First-principles data

* gas-phase reaction S(OEt)2 → S(OEt) + OEt: a collision-limit estimate on PBE0-D3(BJ) (remark: not checked against measurements) log10 of an upper bound on the high-pressure rate constant in s⁻¹ (200 °C) -7.1, log10 of an upper bound on the high-pressure rate constant in s⁻¹ (300 °C) -2.3, log10 of an upper bound on the high-pressure rate constant in s⁻¹ (400 °C) 1.1
* gas-phase reaction Se(SH)2 → Se(SH) + SH: a collision-limit estimate on PBE0-D3(BJ) (remark: not checked against measurements) log10 of an upper bound on the high-pressure rate constant in s⁻¹ (200 °C) -6.4, log10 of an upper bound on the high-pressure rate constant in s⁻¹ (300 °C) -2.3, log10 of an upper bound on the high-pressure rate constant in s⁻¹ (400 °C) 0.6
* gas-phase reaction GeH3Br → GeH3 + Br: a collision-limit estimate on CCSD(T)//PBE0-D3(BJ) (remark: not checked against measurements) log10 of an upper bound on the high-pressure rate constant in s⁻¹ (200 °C) -21.0, log10 of an upper bound on the high-pressure rate constant in s⁻¹ (300 °C) -14.5, log10 of an upper bound on the high-pressure rate constant in s⁻¹ (400 °C) -9.9
* the gas-phase reaction Zr(iBu)4 → Zr(iBu)3 + iBu: a collision-limit estimate on PBE0-D3(BJ) (remark: not checked against measurements) log10 of an upper bound on the high-pressure rate constant in s⁻¹ (200 °C) -11.3, log10 of an upper bound on the high-pressure rate constant in s⁻¹ (300 °C) -5.7, log10 of an upper bound on the high-pressure rate constant in s⁻¹ (400 °C) -1.7
* gas-phase reaction [Mo(OMe)5]2 → 2 Mo(OMe)5: a collision-limit estimate on PBE0-D3(BJ) (remark: not checked against measurements; a ground state's spin is unsure; at the collision or kT/h limit) log10 of an upper bound on the high-pressure rate constant in s⁻¹ (400 °C) 13.1
* gas-phase reaction ScCl3(OMe2) → ScCl3 + Me2O: a collision-limit estimate on ωB97M-V//PBE0-D3(BJ) (remark: not checked against measurements) log10 of an upper bound on the high-pressure rate constant in s⁻¹ (200 °C) 1.6, log10 of an upper bound on the high-pressure rate constant in s⁻¹ (300 °C) 4.4, log10 of an upper bound on the high-pressure rate constant in s⁻¹ (400 °C) 6.3
* gas-phase reaction Ru(iPr-amd)2 → Ru(iPr-amd) + iPr-amd, iPr-amd: N,N'-diisopropylacetamidinato: a collision-limit estimate on ωB97M-V//PBE0-D3(BJ) (remark: not checked against measurements; a ground state's spin is unsure) log10 of an upper bound on the high-pressure rate constant in s⁻¹ (200 °C) -24.5, log10 of an upper bound on the high-pressure rate constant in s⁻¹ (300 °C) -16.4, log10 of an upper bound on the high-pressure rate constant in s⁻¹ (400 °C) -10.7
* gas-phase reaction HfCl3(OAc) → HfCl3 + OAc: a collision-limit estimate on ωB97M-V//PBE0-D3(BJ) (remark: not checked against measurements) log10 of an upper bound on the high-pressure rate constant in s⁻¹ (200 °C) -41.5, log10 of an upper bound on the high-pressure rate constant in s⁻¹ (300 °C) -30.9, log10 of an upper bound on the high-pressure rate constant in s⁻¹ (400 °C) -23.4
* the gas-phase reaction Mo(O)Et4 → Mo(O)Et3 + Et: a collision-limit estimate on ωB97M-V//PBE0-D3(BJ) (remark: not checked against measurements) log10 of an upper bound on the high-pressure rate constant in s⁻¹ (200 °C) 7.6, log10 of an upper bound on the high-pressure rate constant in s⁻¹ (300 °C) 10.0, log10 of an upper bound on the high-pressure rate constant in s⁻¹ (400 °C) 11.6
* the gas-phase reaction ZrCl3(OSiMe3) → ZrCl3 + OSiMe3: a collision-limit estimate on ωB97M-V//PBE0-D3(BJ) (remark: not checked against measurements) log10 of an upper bound on the high-pressure rate constant in s⁻¹ (200 °C) -42.2, log10 of an upper bound on the high-pressure rate constant in s⁻¹ (300 °C) -31.4, log10 of an upper bound on the high-pressure rate constant in s⁻¹ (400 °C) -23.9
* gas-phase reaction AlH2Br → AlHBr + H: a collision-limit estimate on PBE0-D3(BJ) (remark: not checked against measurements) log10 of an upper bound on the high-pressure rate constant in s⁻¹ (200 °C) -19.3, log10 of an upper bound on the high-pressure rate constant in s⁻¹ (300 °C) -13.0, log10 of an upper bound on the high-pressure rate constant in s⁻¹ (400 °C) -8.5
* gas-phase reaction BMe3(NH3) → BMe3 + NH3: a collision-limit estimate on CCSD(T)//PBE0-D3(BJ) (remark: not checked against measurements) log10 of an upper bound on the high-pressure rate constant in s⁻¹ (200 °C) 12.3
* gas-phase reaction Fe(CO)4(thf) → Fe(CO)4 + THF, thf: tetrahydrofuran: a collision-limit estimate on CCSD(T)//PBE0-D3(BJ) (remark: not checked against measurements; a ground state's spin is unsure; a large T1 diagnostic) log10 of an upper bound on the high-pressure rate constant in s⁻¹ (200 °C) 8.0, log10 of an upper bound on the high-pressure rate constant in s⁻¹ (300 °C) 10.0, log10 of an upper bound on the high-pressure rate constant in s⁻¹ (400 °C) 11.5
* the gas-phase reaction GeH3(iPr) → GeH3 + iPr: a collision-limit estimate on CCSD(T)//PBE0-D3(BJ) (remark: not checked against measurements) log10 of an upper bound on the high-pressure rate constant in s⁻¹ (200 °C) -14.5, log10 of an upper bound on the high-pressure rate constant in s⁻¹ (300 °C) -8.7, log10 of an upper bound on the high-pressure rate constant in s⁻¹ (400 °C) -4.6
* the gas-phase reaction Mo(C2H4)(CO)5 → Mo(C2H4)(CO)4 + CO: a collision-limit estimate on ωB97M-V//PBE0-D3(BJ) (remark: not checked against measurements) log10 of an upper bound on the high-pressure rate constant in s⁻¹ (200 °C) 3.2, log10 of an upper bound on the high-pressure rate constant in s⁻¹ (300 °C) 5.8, log10 of an upper bound on the high-pressure rate constant in s⁻¹ (400 °C) 7.7
* gas-phase reaction YCp2(NCO) → YCp2 + NCO: a collision-limit estimate on PBE0-D3(BJ) (remark: not checked against measurements) log10 of an upper bound on the high-pressure rate constant in s⁻¹ (200 °C) -39.7, log10 of an upper bound on the high-pressure rate constant in s⁻¹ (300 °C) -29.6, log10 of an upper bound on the high-pressure rate constant in s⁻¹ (400 °C) -22.5
* the gas-phase reaction Pt(EtCp)Me3 → Pt(EtCp)Me2 + Me: a collision-limit estimate on ωB97M(2)//PBE0-D3(BJ) (remark: not checked against measurements) log10 of an upper bound on the high-pressure rate constant in s⁻¹ (200 °C) -6.2, log10 of an upper bound on the high-pressure rate constant in s⁻¹ (300 °C) -1.8, log10 of an upper bound on the high-pressure rate constant in s⁻¹ (400 °C) 1.3
* the gas-phase reaction In(SiH3)Cl2 → InCl2 + SiH3: a collision-limit estimate on CCSD(T)//PBE0-D3(BJ) (remark: not checked against measurements) log10 of an upper bound on the high-pressure rate constant in s⁻¹ (200 °C) -9.9, log10 of an upper bound on the high-pressure rate constant in s⁻¹ (300 °C) -5.0, log10 of an upper bound on the high-pressure rate constant in s⁻¹ (400 °C) -1.5
* the gas-phase reaction Fe(CO)4(thf) → Fe(CO)3(thf) + CO, thf: tetrahydrofuran: a collision-limit estimate on r²SCAN-D4//PBE0-D3(BJ) (remark: not checked against measurements; a ground state's spin is unsure) log10 of an upper bound on the high-pressure rate constant in s⁻¹ (200 °C) 4.8, log10 of an upper bound on the high-pressure rate constant in s⁻¹ (300 °C) 7.4, log10 of an upper bound on the high-pressure rate constant in s⁻¹ (400 °C) 9.2
* gas-phase reaction NbI5 → NbI4 + I: a collision-limit estimate on ωB97M(2)//PBE0-D3(BJ) (remark: not checked against measurements) log10 of an upper bound on the high-pressure rate constant in s⁻¹ (200 °C) 1.8, log10 of an upper bound on the high-pressure rate constant in s⁻¹ (300 °C) 4.4, log10 of an upper bound on the high-pressure rate constant in s⁻¹ (400 °C) 6.3
* gas-phase reaction SiHMe(OEt)2 → SiH(OEt)2 + Me: a collision-limit estimate on PBE0-D3(BJ) (remark: not checked against measurements) log10 of an upper bound on the high-pressure rate constant in s⁻¹ (200 °C) -23.4, log10 of an upper bound on the high-pressure rate constant in s⁻¹ (300 °C) -16.0, log10 of an upper bound on the high-pressure rate constant in s⁻¹ (400 °C) -10.9
* the gas-phase reaction Ti(OH)(OMe)3 → Ti(OMe)3 + OH: a collision-limit estimate on ωB97M(2)//PBE0-D3(BJ) (remark: not checked against measurements) log10 of an upper bound on the high-pressure rate constant in s⁻¹ (200 °C) -29.2, log10 of an upper bound on the high-pressure rate constant in s⁻¹ (300 °C) -20.7, log10 of an upper bound on the high-pressure rate constant in s⁻¹ (400 °C) -14.8
* gas-phase reaction [Cd(NH2)2]2 → 2 Cd(NH2)2: a collision-limit estimate on PBE0-D3(BJ) (remark: not checked against measurements) log10 of an upper bound on the high-pressure rate constant in s⁻¹ (200 °C) 5.7, log10 of an upper bound on the high-pressure rate constant in s⁻¹ (300 °C) 8.0, log10 of an upper bound on the high-pressure rate constant in s⁻¹ (400 °C) 9.6
* gas-phase reaction GeMe3(tBu) → GeMe3 + tBu: a collision-limit estimate on CCSD(T)//PBE0-D3(BJ) (remark: not checked against measurements) log10 of an upper bound on the high-pressure rate constant in s⁻¹ (200 °C) -13.8, log10 of an upper bound on the high-pressure rate constant in s⁻¹ (300 °C) -7.9, log10 of an upper bound on the high-pressure rate constant in s⁻¹ (400 °C) -3.7